ZnNiTi$_2$ [#99] / r²SCAN / ⟨q$_{Bader}$⟩(Ti): 0.71 e / ⟨q$_{Bader}$⟩(Ni): -0.94 e / ⟨q$_{Bader}$⟩(Zn): -0.47 e